DFT results

Compound & Space group & Case & Functional & Remark & Result \\
\hline
T-YTaO₄ & - & - & PBEsol & - & lowest photon energy hν with α ≥ 10 μm⁻¹ 4.765 eV; reflectivity R(λ = 589 nm) 15.68 %; real refractive index (589 nm) 2.311; optical constant k at λ = 589 nm 0.000; real refractive index (193 nm) 2.654; optical constant k at λ = 193 nm 0.911 \\
Cs₅HBr₄ & I4/mmm & - & PET-OMat-S (machine-learned potential) & without LO-TO splitting & top zone-centre optical mode 468 1/cm \\
Fe₅Co₃PtNi & P4mm & (110)-oriented surface, 5.8 Å film & HSE06 & doubtful: it includes the strain energy of another functional's geometry & surface energy σ 2.3 J m-2 \\
tetragonal double perovskite Cs₂AgAuCl₆ & - & - & PBEsol & doubtful: two programs disagree under PBEsol & theoretical E_gap 0.3 eV \\
Ta₇Cr & R3̄m & neutral interstitial B (Bᵢ), 32-atom cell & HISS & - & near-Fermi-level density of states (DOS, window half-width ≈ 0.4 eV) 0.836 states/eV per atom \\
CdSn₂Te₃ & I4/mmm & (100)-oriented surface, 4.4 Å film & r2SCAN & - & electron affinity χ 4.0 eV \\
RbLaW2O8 & C2/m & P substituting for O (site 4 of 5), 1 in 16 & HSE06 & - & a 10.50 Å; b 11.31 Å; unit-cell parameter c 7.748 Å; mean distance between the dopant and the closest atom 2.256 Å; relative change in volume per atom 4.418 % \\
Co₂AlSi₂ & P3̄m1 & - & optB88-vdW & - & near-Fermi-level density of states (DOS, window half-width ≈ 0.4 eV) 0.329 states/eV per atom \\
Pd₄Pt₄Si & Cm & - & PBEsol & - & V/N 14 Å^3/atom \\
LiRuBi₂O₆ & P2₁/c & Bi-site Sn (Sn_Bi), 1 in 8 & PBEsol & not the ground state; doubtful: the moment doesn't fit the electron count, so bands are partly filled on this k-mesh & near-Fermi-level density of states (DOS, window half-width ≈ 0.4 eV) 0.333 states/eV per atom; spin polarization P close to the Fermi level -18.67 %; M_tot per cell 9.884 Bohr magnetons; highest spin magnetic moment among all atomic sites 1.373 Bohr magnetons \\
BaO₃ & Aea2 & - & HSE06 & - & theoretical lowest direct band-gap energy E_dir 4.290 eV \\
B₄PAs₂Sb & Cm & (010)-oriented surface, 6.8 Å film & r2SCAN & - & electron affinity χ 4.7 eV \\
YRh₄Ga₂Al & R3̄m & (101̄0)-oriented surface, 3.7 Å film & HSE12s & - & WF 4.0 eV \\
sinoite (Si₂N₂O) & - & O-site H (H_O), 1 in 12 & HSE06 & - & theoretical largest gap near E_F 3.400 eV; theoretical E_LUMO − E_HOMO 1.971 eV; M_tot per cell 1 Bohr magnetons; highest spin magnetic moment among all atomic sites 0.113 Bohr magnetons \\
Gd₂S₃ & Pnma & S-site As (As_S) (site 3 of 3), 1 in 24 & SCAN+rVV10 & - & M_tot per cell 113 Bohr magnetons; highest spin magnetic moment among all atomic sites 6.901 Bohr magnetons \\
VTiCN & R3m & N-site O (O_N) (next to 6 Ti), 1 in 8 & HSE06 & - & substitution energy -1.6 eV \\
Li₄CuNBr₂ & Immm & (100)-oriented surface, 3.6 Å film & r²SCAN+D4 & - & electron affinity χ 2.6 eV \\
Ga₂BiSbO₈ & Cmmm & (010)-oriented surface, 10.0 Å film & PBEsol+D3(BJ) & - & ionisation energy 7.5 eV \\
Mg₄PdAg₂Sn & R3̄m & neutral antisite Sn on the Mg sublattice (Sn_Mg) (14-fold site), 32-atom cell, from the pure elements & SG4 & doubtful: it includes the strain energy of another functional's geometry & ΔE_f 0.2 eV \\
Hf₅Ge₃ & P6₃/mcm & Hf-site Au (Au_Hf) (15-fold site), 1 in 20 & HSE06 & - & near-Fermi-level density of states (DOS, window half-width ≈ 0.4 eV) 0.368 states/eV per atom \\
V₃Ru₂Fe₂ & R3̄m & (0001)-oriented surface, 17.7 Å film & r²SCAN+rVV10 & doubtful & WF 4.3 eV \\
AgCu₂Al & P4mm & neutral antisite Ag on the Cu sublattice (Ag_Cu) (8-fold site), 32-atom cell & HSE06 & - & near-Fermi-level density of states (DOS, window half-width ≈ 0.4 eV) 0.208 states/eV per atom \\
ScHfPtPd & F4̄3m & neutral antisite Sc on the Hf sublattice (Sc_Hf), 32-atom cell, from the pure elements & AM05 & doubtful: it includes the strain energy of another functional's geometry & ΔE_f -0.6 eV \\
InGaS₃ & P6₁ & In-site Hf (Hf_In), 1 in 6 & r2SCAN & - & substitution energy -1.3 eV \\
Sc5Bi & Cmmm & - & PBEsol & - & V/N 23 Å^3/atom \\
rocksalt GaN & - & Ga-site Ta (Ta_Ga), 1 in 27 & r2SCAN & - & a 4.250 Å; average of the 6 shortest interatomic distances from the doping site 2.114 Å; relative change in volume per atom 2.341 % \\
Ag₂GeSbS₄ & Pmn2₁ & Sb-site Bi (Bi_Sb), 1 in 4 & r2SCAN & - & near-Fermi-level density of states (DOS, window half-width ≈ 0.4 eV) 0.124 states/eV per atom \\
B₃PAsSb & Cm & neutral Sb vacancy (V_Sb), 36-atom cell & r2SCAN & - & average outward relaxation of the first-neighbor shell around the defect 0.092 Å; maximum atomic displacement in the host lattice 0.182 Å \\
Ti₄SnPN₂ & P6̄m2 & (112̄0)-oriented surface, 6.2 Å film & rev-vdW-DF2 & - & theoretical E_gap 0.0 eV \\
Mg3YCu8 & Cm & neutral Cu vacancy (site 4 of 4), 36-atom cell & LDA & - & near-Fermi-level density of states (DOS, window half-width ≈ 0.4 eV) 0.451 states/eV per atom \\
ZrRhSb & F4̄3m & Sb-site Pb (Pb_Sb), 25% Pb & MGGAC & doubtful & M_tot per cell 0.428 Bohr magnetons; highest spin magnetic moment among all atomic sites 0.070 Bohr magnetons \\
BaCuMnSe3 & Cmcm & (110) surface, 7.6 Å film & HSE06 & doubtful & electron affinity χ 4.2 eV \\